First-principles data

HISS predicts that an oxygen divacancy in m-HfO2 (3-fold Hf-coordinated O site (mean distance 2.08 Å) and 3-fold Hf-coordinated O site (mean distance 2.08 Å), total magnetic moment 1 μB for q = +3 and 0 μB for q = +2) (remark: the pair isn't bound at some charges; the host also self-traps holes; such values missed their lab check) has a photoluminescence linewidth at 0 K for recombination of a valence-band hole with the defect in charge state +2 of 0.43 eV.

DFT-r2SCAN gives Tc substituting for Al in AlN (total magnetization (μB): 5 for q = -1, 4 for q = -2) (remark: such values missed their lab check) a photoluminescence linewidth at 0 K for recombination of a valence-band hole with the defect in charge state -2 of 0.46 eV.

DFT-r2SCAN gives Ge on Si's site next to Zn on Si's site in diamond cubic Si (Fd-3m) (net spin 1 μB at charge -1 and 0 μB at charge -2) (remark: such values missed their lab check) an emission bandwidth at 0 K for electron capture by a center of charge -1 of 0.11 eV and a photoluminescence linewidth at 0 K for recombination of a valence-band hole with the defect in charge state -2 of 0.05 eV.

DFT-HSE06 predicts that a missing Al atom in theta-Al2O3 (4-coordinate Al site, mean Al–O bond length 1.77 Å, spin-only moments 1 μB (charge -2) and 0 μB (charge -3)) (remark: an unsure charge correction; such values missed their lab check) has an emission bandwidth at 0 K for electron capture by a center of charge -2 of 0.77 eV and a photoluminescence linewidth at 0 K for recombination of a valence-band hole with the defect in charge state -3 of 0.65 eV.

HISS gives the complex formed by Sc substituting for Si and a missing Si atom in 4H-CSi (at the h site of Si and the k site of Si, spin moment 3 μB in charge state -2 and 2 μB in charge state -3) (remark: the same atoms are lower as another defect; the spin is unsure; the pair isn't bound at some charges; such values missed their lab check) a photoluminescence linewidth at 0 K for recombination of a valence-band hole with the defect in charge state -3 of 0.34 eV.

DFT-HSE06 gives Cu substituting for La in A-La2O3 (total magnetization (μB): 1 for q = -1, 0 for q = -2) (remark: it has rearranged away from the named sites; one vibration describes it poorly; the host also self-traps holes; such values missed their lab check) a photoluminescence linewidth at 0 K for recombination of a valence-band hole with the defect in charge state -2 of 0.38 eV.